Calculated properties

Mg2RuGa3 (R-3m) by r2SCAN+rVV10 → volume 16 Å³ per atom
SrO2 (Cmcm), +2% biaxial strain in the (001) plane, other dimensions held by r²SCAN → lowest optical phonon at the zone centre (negative if imaginary) 98.52 cm⁻¹, mean electronic relative permittivity 2.616, long-wavelength refractive index (mean over directions) 1.617
Hf3Zr (P-6m2) by HSE → volume 23 Å³ per atom
L21 TiCu2Al, +2% biaxial strain in the (110) plane by EAM (force field) → energy relative to the unstrained cell 4.268 meV/atom, mean in-plane stress, positive in tension 2.238 GPa
PbCd2SeTe2 (Cm), +0.75% uniaxial strain along [010] by PET-OMAD-S (machine-learned potential) → volume 35 Å³ per atom
Ba2NiCu (R3m) by GGA-PBEsol → density of states within about 0.2 eV of the Fermi level 1.008 states/eV per atom, mean Fermi velocity 2.682 10⁵ m/s, shear modulus (Hill average) 7.27 GPa, Young's modulus (Hill average) 19.31 GPa, elastic constant C11 45.34 GPa, elastic constant C12 17.40 GPa
Mn2IrB2 (Cmmm) by r²SCAN → calculated band gap 0.0 eV
HfBr4 (P2/c) by rVV10 → highest zone-centre vibration of the computed cell 241.0 cm⁻¹